Within PBEsol on HSE06 geometries, the complex formed by substitutional Li on the Zn site and substitutional N on the O site in InGaZnO4 (P2/m) (Ga and Zn ordered in rows, charge +3, spin 1/2, on the O site with 2 Ga and 2 Zn at a mean 1.99 Å, about C1 symmetry, nucleus: Li with 2 O at 1.74 to 1.80 Å, 1 N at 1.86 Å and 1 Ga at 2.59 Å, part of the defect, 1.86 Å from the atom with the most spin) is found to have an isotropic ⁷Li hyperfine coupling a of 20.7 MHz, an axial ⁷Li hyperfine coupling b (A∥ = a + 2b) of 4.39 MHz, a quadrupole coupling eQVzz/h of ⁷Li of -0.34 MHz and a net spin on the atom (in its Voronoi cell) of 0.027 electrons.